Calculated properties

monoclinic BaSi$_5$PN$_9$ (Cm) was studied in r2SCAN, where its shear modulus equals 112 GPa and its Young's modulus equals 280 GPa.
BaSr3Ga2Nb2O12 (Ibam) was studied in r2SCAN, where its shear modulus equals 98 GPa and its Young's modulus equals 248 GPa.
Within r²SCAN+rVV10, orthorhombic Rb$_3$TaSe$_4$ (Pmn2$_1$) is found to have a shear modulus of 6 GPa and a Young's modulus of 16 GPa.
Within r²SCAN+rVV10, triclinic In$_4$GaAl$_3$P$_8$ (P1) is found to have a shear modulus of 42 GPa and a Young's modulus of 106 GPa.
Within r2SCAN, tetragonal Mn$_3$Pt$_4$Al (P4/mmm) is found to have a shear modulus of 93 GPa and a Young's modulus of 238 GPa.
trigonal Cr$_2$ZrC$_6$Te$_4$ (P$\bar{3}$m1) was studied in r2SCAN, where its shear modulus equals 29 GPa and its Young's modulus equals 73 GPa.
Within r²SCAN+rVV10, monoclinic NaCa$_2$ScSb$_2$N$_6$ (C2/m) is found to have a shear modulus of 106 GPa and a Young's modulus of 258 GPa.
tetragonal Hf$_5$Te$_4$ (I4/m) was studied in PBEsol, where its shear modulus equals 42 GPa and its Young's modulus equals 109 GPa.
Within r2SCAN, tetragonal Mg$_7$Zn$_5$O$_{12}$ (P4/mmm) is found to have a shear modulus of 108 GPa and a Young's modulus of 269 GPa.
Within r²SCAN+rVV10, orthorhombic LiBiO$_3$ (Pnna) is found to have a shear modulus of 47 GPa and a Young's modulus of 120 GPa.
trigonal MgBe$_2$N$_2$ (P$\bar{3}$m1) was studied in r2SCAN, where its shear modulus equals 182 GPa and its Young's modulus equals 418 GPa.
Within r2SCAN, monoclinic GaAl$_3$O$_6$ (P2$_1$/m) is found to have a shear modulus of 103 GPa and a Young's modulus of 264 GPa.